Calculated properties

SevenNet-l3i5 (machine-learned potential) predicts that TiMo (space group No. 65) has a formation energy of -0.2 eV per atom.
PET-OMat-S (machine-learned potential) predicts that NbMo (space group No. 221) has a formation energy of -0.1 eV per atom.
DFT-PBE gives Bi2IrMnO6 (space group No. 99) a formation energy of -1.0 eV per atom.
SCAN gives Sr2TiSnO6 (space group No. 123) (remark: doubtful: it includes the strain energy of another functional's geometry) a formation energy of -3.0 eV per atom.
DFT-r2SCAN gives Pb2SnHf3O9 (space group P-3m1) (remark: doubtful) a formation energy of -2.7 eV per atom.
PW91 predicts that SnPbSeTe (space group No. 160) (remark: doubtful: it includes the strain energy of another functional's geometry) has a formation energy of -0.4 eV per atom.
WC predicts that K2CoNiF6 (space group No. 123) (remark: doubtful: a missing or small moment may come from starting with too little spin, or none) has a formation energy of -2.1 eV per atom.
DFT-PBE predicts that HoFe2Ni2Si2 (space group No. 58) has a formation energy of -0.5 eV per atom.
DFT-PBEsol gives Cs2TlMnCl6 (space group Fm-3m) a formation energy of -1.5 eV per atom.
DFT-PBEsol predicts that Al8P7As (space group No. 146) has a formation energy of -0.4 eV per atom.
SevenNet-0 (machine-learned potential) predicts that Mg3ZnO4 (space group No. 10) has a formation energy of -2.4 eV per atom.
DFT-PBEsol gives Sn2GeSi5 (space group No. 6) a formation energy of 0.1 eV per atom.
DFT-r2SCAN predicts that BaSrHfNbO6 (space group No. 216) has a formation energy of -3.3 eV per atom.
DFT-PBEsol gives GeSiN2 (space group P-6m2) (remark: doubtful: it includes the strain energy of another functional's geometry) a formation energy of 0.2 eV per atom.
PET-MAD-S 1.6 (machine-learned potential) predicts that Bi2InN3 (space group No. 164) has a formation energy of 0.6 eV per atom.
rev-vdW-DF2 gives WMoS2Te2 (space group No. 187) a formation energy of -0.5 eV per atom.
revPBE gives RhCo3 (space group Cmmm) (remark: doubtful: it includes the strain energy of another functional's geometry) a formation energy of 0.1 eV per atom.
revPBE predicts that A15 Zr3Sn (remark: doubtful: it includes the strain energy of another functional's geometry) has a formation energy of -0.3 eV per atom.
DFT-PBE predicts that Zr2CN (space group P4mm) has a formation energy of -1.4 eV per atom.
PET-OMAD-S (machine-learned potential) gives SnGe (space group No. 186) a formation energy of 0.0 eV per atom.
DFT-PBE gives NbTi2VO8 (space group Cmm2) a formation energy of -2.8 eV per atom.
DFT-r2SCAN predicts that YMn3V3Ge6 (space group No. 183) (remark: doubtful) has a formation energy of -0.4 eV per atom.
r²SCAN+D3(BJ) predicts that Ge4SSe7 (space group C2) (remark: doubtful: it includes the strain energy of another functional's geometry) has a formation energy of -0.3 eV per atom.
DFT-r2SCAN gives TaNbSe8 (space group No. 89) (remark: doubtful: it includes the strain energy of another functional's geometry) a formation energy of -0.6 eV per atom.
DFT (LDA) predicts that Sr2HfNbO6 (space group No. 123) has a formation energy of -3.5 eV per atom.
DFT-PBE predicts that Y2GaIn2As (space group No. 38) has a formation energy of -0.6 eV per atom.
DFT-r2SCAN gives Y2GeSiO7 (space group No. 8) a formation energy of -3.2 eV per atom.
PBE+U gives Cs2MgMnF6 (space group No. 160) a formation energy of -3.3 eV per atom.
DFT-PBEsol gives SnMoO5 (space group No. 38) a formation energy of -1.7 eV per atom.
SevenNet-0 (machine-learned potential) predicts that LuSiGeTaO8 (space group No. 119) has a formation energy of -2.7 eV per atom.
DFT-PBE predicts that Li3Ca2Ni (space group No. 194) has a formation energy of 0.0 eV per atom.
DFT (LDA) predicts that MnV2O6 (space group No. 12) (remark: doubtful: it includes the strain energy of another functional's geometry) has a formation energy of -2.4 eV per atom. In the lab, it shows a formation enthalpy of -477.9 kcal/mol, or -2.303 eV/atom (298 K, calorimetry).